Simulation summary

We ran optB86b-vdW on r²SCAN geometries on Ga migration by the vacancy mechanism in W2C [P-31m] (on W's site, paired with a vacancy of W, rich limits set by the pure elements or spontaneous vacancies, ignoring other compounds) (remark: the same calculation in r2SCAN missed its lab check; diffusion in real samples may be far faster) and found that its activation energy of diffusion with equilibrium vacancies (W-rich) is 4.07 eV and its activation energy of diffusion with equilibrium vacancies (C-rich) is 3.99 eV.

When vacancy-mediated Mn diffusion in RuSi [No. 221] (Ru-substitutional, in a pair with V_Ru, rich limits at Δμi = 0 or zero vacancy formation energy, whichever is reached first, without other compounds) is calculated with optB86b-vdW on r²SCAN geometries (remark: the same calculation in r2SCAN missed its lab check; an upper bound; sensitive to the numerical settings; diffusion in real samples may be far faster), the activation energy of diffusion with equilibrium vacancies (Ru-rich) is 5.45 eV and the activation energy of diffusion with equilibrium vacancies (Si-rich) is 4.85 eV.

We ran PBEsol on r²SCAN geometries on vacancy-mediated Au diffusion in Re [No. 194] (substitutional on the Re site, paired with V_Re) (remark: the same calculation in r2SCAN missed its lab check on differences between solutes) and found that its activation energy of diffusion with equilibrium vacancies is 5.15 eV and its activation energy of diffusion at a fixed vacancy concentration is 1.66 eV.

When vacancy-mediated K diffusion in Mo2C [No. 60] (on the Mo site, paired with a V_Mo, axes a < c < b, rich limits from the pure elements or spontaneous vacancy formation, competing phases ignored) is calculated with PBEsol on r²SCAN geometries (remark: the same calculation in r2SCAN missed its lab check; diffusion in real samples may be far faster), the activation energy of diffusion with equilibrium vacancies (Mo-rich) is 5.21 eV and the activation energy of diffusion with equilibrium vacancies (C-rich) is 4.91 eV.

When Be migration by the vacancy mechanism in TaN [P-6m2] (on N's site, paired with a vacancy of N, rich limits set by the pure elements or spontaneous vacancies, ignoring other compounds) is calculated with RPBE on r²SCAN geometries (remark: the same calculation in r2SCAN missed its lab check; may not be converged with the cell's size; diffusion in real samples may be far faster), the activation energy of diffusion with equilibrium vacancies (Ta-rich) is 4.96 eV and the activation energy of diffusion with equilibrium vacancies (N-rich) is 6.85 eV.

We ran PBEsol on r²SCAN geometries on vacancy-mediated Na diffusion in W [No. 223] (substitutional on the W site, paired with V_W) (remark: the same calculation in r2SCAN missed its lab check on differences between solutes) and found that its activation energy of diffusion with equilibrium vacancies is 6.00 eV and its activation energy of diffusion at a fixed vacancy concentration is 2.25 eV.

When Sc migration by the vacancy mechanism in RhSi [Pnma] (on Rh's site, paired with a vacancy of Rh, axes b < a < c, rich limits set by the pure elements or spontaneous vacancies, ignoring other compounds) is calculated with RPBE on r²SCAN geometries (remark: the same calculation in r2SCAN missed its lab check; an upper bound; diffusion in real samples may be far faster), the activation energy of diffusion with equilibrium vacancies (Rh-rich) is 5.09 eV and the activation energy of diffusion with equilibrium vacancies (Si-rich) is 3.51 eV.

When vacancy-mediated Pd diffusion in MoC [No. 187] (Mo-substitutional, in a pair with V_Mo, rich limits at Δμi = 0 or zero vacancy formation energy, whichever is reached first, without other compounds) is calculated with r2SCAN (remark: this method missed its lab check; diffusion in real samples may be far faster), the activation energy of diffusion with equilibrium vacancies (Mo-rich) is 8.37 eV and the activation energy of diffusion with equilibrium vacancies (C-rich) is 7.95 eV.

When vacancy-mediated Rh diffusion in TiC [No. 225] (Ti-substitutional, in a pair with V_Ti, rich limits at Δμi = 0 or zero vacancy formation energy, whichever is reached first, without other compounds) is calculated with RPBE on r²SCAN geometries (remark: the same calculation in r2SCAN missed its lab check; an upper bound; a lower path may be missing; diffusion in real samples may be far faster), the activation energy of diffusion with equilibrium vacancies (Ti-rich) is 8.40 eV and the activation energy of diffusion with equilibrium vacancies (C-rich) is 7.90 eV.

When vacancy-mediated Zn diffusion in Ta2N [No. 162] (Ta-substitutional, in a pair with V_Ta, rich limits at Δμi = 0 or zero vacancy formation energy, whichever is reached first, without other compounds) is calculated with RPBE on r²SCAN geometries (remark: the same calculation in r2SCAN missed its lab check; diffusion in real samples may be far faster), the activation energy of diffusion with equilibrium vacancies (Ta-rich) is 5.42 eV and the activation energy of diffusion with equilibrium vacancies (N-rich) is 4.25 eV.

When vacancy-mediated K diffusion in HfB2 [No. 191] (Hf-substitutional, in a pair with V_Hf, rich limits at Δμi = 0 or zero vacancy formation energy, whichever is reached first, without other compounds) is calculated with RPBE on r²SCAN geometries (remark: the same calculation in r2SCAN missed its lab check; may not be converged with the cell's size; diffusion in real samples may be far faster), the activation energy of diffusion with equilibrium vacancies (Hf-rich) is 10.07 eV and the activation energy of diffusion with equilibrium vacancies (B-rich) is 7.13 eV.

When vacancy-mediated Cd diffusion in NbAl3 [No. 139] (Al-substitutional, in a pair with V_Al, rich limits at Δμi = 0 or zero vacancy formation energy, whichever is reached first, without other compounds) is calculated with r2SCAN (remark: this method missed its lab check; diffusion in real samples may be far faster), the activation energy of diffusion with equilibrium vacancies (Nb-rich) is 2.88 eV and the activation energy of diffusion with equilibrium vacancies (Al-rich) is 3.52 eV.

We ran PBEsol on r²SCAN geometries on vacancy-mediated Na diffusion in MoN [No. 62] (Mo-site substitution plus Mo vacancy, b < c < a cell convention, element-rich limits at the elemental phases or spontaneous vacancy onset, ignoring other compounds) (remark: the same calculation in r2SCAN missed its lab check; the perfect host can distort, which makes this less sure; a structure wasn't relaxed in its final electronic state; diffusion in real samples may be far faster) and found that its activation energy of diffusion with equilibrium vacancies (Mo-rich) is 3.92 eV and its activation energy of diffusion with equilibrium vacancies (N-rich) is 2.85 eV.

We ran RPBE on r²SCAN geometries on vacancy-mediated K diffusion in ScAl [No. 221] (Al-substitutional, in a pair with V_Al, rich limits at Δμi = 0 or zero vacancy formation energy, whichever is reached first, without other compounds) (remark: the same calculation in r2SCAN missed its lab check; the whole cell distorts, so it may depend on the cell's size; diffusion in real samples may be far faster) and found that its activation energy of diffusion with equilibrium vacancies (Sc-rich) is 2.45 eV and its activation energy of diffusion with equilibrium vacancies (Al-rich) is 3.31 eV.

When Cr migration by the vacancy mechanism in TiAl3 [I4/mmm] (starting from Cr on Al's site and a vacancy of Al, whose lowest pair has Cr moved to Ti's site, rich limits set by the pure elements or spontaneous vacancies, ignoring other compounds) is calculated with r2SCAN (remark: this method missed its lab check; an upper bound; diffusion in real samples may be far faster), the activation energy of diffusion with equilibrium vacancies (Ti-rich) is 2.80 eV and the activation energy of diffusion with equilibrium vacancies (Al-rich) is 3.39 eV.

We ran r2SCAN on Sb migration by the vacancy mechanism in Ni2Al3 [P-3m1] (starting from Sb on Ni's site and a vacancy of Ni, whose lowest pair has Sb moved to Al's site, rich limits set by the pure elements or spontaneous vacancies, ignoring other compounds) (remark: this method missed its lab check; may not be converged with the cell's size; an upper bound; diffusion in real samples may be far faster) and found that its activation energy of diffusion with equilibrium vacancies (Ni-rich) is 3.42 eV and its activation energy of diffusion with equilibrium vacancies (Al-rich) is 1.82 eV.